With PBEsol+D3(BJ), we obtain for a neutral Ge-on-Si antisite in GeSiO4 (space group Cmmm) (under -1.5% of biaxial strain in the (001) plane ({001} on the underlying tetragonal axes), 24-atom cell) a calculated width of the largest electronic gap close to EF of 2.851 eV and a calculated electronic gap between occupied and empty levels of 2.851 eV.
With LDA, we obtain for monoclinic Hf₃ZrS₅Se₃ (space group Cm, #8) a calculated width of the largest electronic gap close to EF of 0.455 eV and a calculated electronic gap between occupied and empty levels of 0.455 eV.
With PBE0, we obtain for Fe incorporated on the Mo sublattice in trigonal WMoS₃Se (space group P3m1, #156) (1/4 substitution) (remark: doubtful) a calculated width of the largest electronic gap close to EF of 0.761 eV.
Calculations on monoclinic MgCd₂S₂Se (space group Cm, #8) (-2.4% biaxial strain in the (112̄0) plane, indexed on the ordered cell) with PBE yield a calculated width of the largest electronic gap close to EF of 1.098 eV and a calculated electronic gap between occupied and empty levels of 1.098 eV.